GGA-PBE gives Be₅Fe₂Al₄ (space group C2/m, monoclinic) (+1.2% biaxial strain in the (001) plane) a longest Al–neighbour distance in the first coordination sphere of 3.001 angstrom and a perpendicular strain ε⊥ along the (001) normal of -0.536 %.

PW91 predicts that ordered FeS₀.₅Se₀.₅ (space group P4/nmm, tetragonal) (+3% biaxial strain in the (001) plane, other dimensions held) (remark: doubtful) has an electronic DOS in a window of about ±0.2 eV centered on the Fermi energy of 0.633 states/eV per atom.

PBEsol+U gives Cu₂InGaO₄ (space group P-3m1, trigonal) a bulk modulus K of 140 GPa.

WC gives CsAuCuI3 (space group Ama2) a formation energy per atom of -0.81 eV/atom.